When marcasite-type OsAs₂ (+1% biaxial strain in the (010) plane) is calculated with MACE-MPA-0 (machine-learned potential), the strain energy is 4.081 meV/atom and the half-trace of the in-plane stress tensor (compression negative) is 3.753 GPa. We ran rigid-ion Morse (force field) on BaSrTi2O6 (Fm-3m) (-2% uniaxial strain along [001]) and found that its strain energy is 2.490 meV/atom and its uniaxial stress (tension positive) is -3.263 GPa. When ordered CsSnCl₁.₅Br₁.₅ (Pmm2) (+2.4% biaxial strain in the (001) plane) is calculated with PET-OMAD-S (machine-learned potential), the strain energy is 4.193 meV/atom and the half-trace of the in-plane stress tensor (compression negative) is 0.734 GPa. We ran CHGNet 0.3.0 (machine-learned potential) on ordered Cd₀.₂₅Zn₀.₇₅Te (P3m1) (+2.4% biaxial strain in the (0001) plane, other dimensions held) and found that its strain energy is 7.672 meV/atom and its half-trace of the in-plane stress tensor (compression negative) is 1.648 GPa. We ran bond-order (force field) on ordered Cd₀.₅Zn₀.₅Te (R3m) (-4.5% biaxial strain in the (0001) plane, other dimensions held) and found that its strain energy is 39.42 meV/atom and its half-trace of the in-plane stress tensor (compression negative) is -5.340 GPa. We ran DFT-PBE on Rb₄Si₂GeCS₂ (Cm) (+2.4% uniaxial strain along [100], other dimensions held) and found that its strain energy is 1.498 meV/atom and its uniaxial stress (tension positive) is 0.699 GPa. We ran GFN1-xTB (tight binding) on anatase TiO2 (I41/amd) (+2.4% uniaxial strain along [001]) and found that its strain energy is 1.283 meV/atom and its uniaxial stress (tension positive) is 1.673 GPa. When Fe₂Se₃O₉ (P6₃/m) (-1.5% uniaxial strain along [0001]) is calculated with CHGNet 0.3.0 (machine-learned potential) (remark: not the ground state), the strain energy is 0.639 meV/atom and the uniaxial stress (tension positive) is -0.778 GPa. We ran PET-OMat-S+D3(BJ) (machine-learned potential) on Cd3ZnSe2Te2 (Cm) (-2% uniaxial strain along [001]) and found that its strain energy is 1.601 meV/atom and its uniaxial stress (tension positive) is -0.836 GPa. We ran revPBE on ordered Cd₀.₅Hg₀.₅Se (P4̄m2) (+0.5% biaxial strain in the (001) plane) and found that its strain energy is 0.157 meV/atom and its half-trace of the in-plane stress tensor (compression negative) is 0.167 GPa. We ran DFT-PBE on ordered TiSi₀.₅Ge₀.₅ (Pmmm) (-0.75% biaxial strain in the (001) plane) (remark: doubtful) and found that its strain energy is 1.378 meV/atom. We ran DFT-PBE on a two-dimensional (2D) nanosheet of ordered BiSbTe₁.₅Se₁.₅ (+0.8% biaxial strain in its plane) and found that its strain energy is 0.692 meV/atom and its average in-plane stress (tensile positive) is 0.541 N/m. When O3-NaCoO2 (R-3m) (+2.4% uniaxial strain along [1-100]) is calculated with vdW-DF2, the strain energy is 4.543 meV/atom and the uniaxial stress (tension positive) is 5.857 GPa. We ran MACE-MPA-0 (machine-learned potential) on hexagonal ErSi₂ (-1% uniaxial strain along [0001]) and found that its strain energy is 0.741 meV/atom and its uniaxial stress (tension positive) is -1.261 GPa. When HfWSbP (Imm2) (+1.2% biaxial strain in the (001) plane) is calculated with PET-MAD-S 1.6 (machine-learned potential), the strain energy is 4.509 meV/atom and the half-trace of the in-plane stress tensor (compression negative) is 3.163 GPa. We ran PET-OMAD-S (machine-learned potential) on ordered Y₃Sc₀.₅Ga₀.₅N₄ (P2/m) (-1.2% biaxial strain in the (001) plane) and found that its strain energy is 4.494 meV/atom and its half-trace of the in-plane stress tensor (compression negative) is -4.576 GPa. When ordered W₀.₂₅Mo₀.₇₅SSe (P3m1) (+1% biaxial strain in the (0001) plane) is calculated with MACE-MPA-0+D3(BJ) (machine-learned potential), the strain energy is 3.338 meV/atom and the half-trace of the in-plane stress tensor (compression negative) is 2.723 GPa. We ran DFT (LDA) on Ga6AsSb5 (Cm) (+0.75% shear strain between [001] and [010]) and found that its strain energy is 0.106 meV/atom and its stress in shear is 0.175 GPa. We ran DFT (LDA) on WSSe (P-3m1) (+1.5% shear strain between [1-100] and [11-20]) and found that its strain energy is 1.221 meV/atom and its stress in shear is 1.420 GPa. When HfZrO4 (I41/a) (-1.2% uniaxial strain along [001]) is calculated with PET-OMat-S (machine-learned potential), the strain energy is 1.324 meV/atom and the uniaxial stress (tension positive) is -3.196 GPa. We ran PET-MAD-S 1.6+D3(BJ) (machine-learned potential) on ordered Sn₀.₅Si₀.₅C (P3m1) (-2% uniaxial strain along [0001]) and found that its strain energy is 6.789 meV/atom and its uniaxial stress (tension positive) is -8.425 GPa. We ran PET-OMat-S (machine-learned potential) on TiTaNbN₃ (Imm2) (+1.2% shear strain between [010] and [100]) and found that its strain energy is 0.378 meV/atom and its stress in shear is 0.992 GPa. When 1T-SnSe2 (P-3m1) (+1% uniaxial strain along [1-100]) is calculated with rev-vdW-DF2, the strain energy is 0.662 meV/atom and the uniaxial stress (tension positive) is 0.786 GPa. When ordered SnS₀.₅Se₁.₅ (Pm) (+2.4% uniaxial strain along [001]) is calculated with PBE+D3(BJ), the strain energy is 3.953 meV/atom and the uniaxial stress (tension positive) is 2.171 GPa.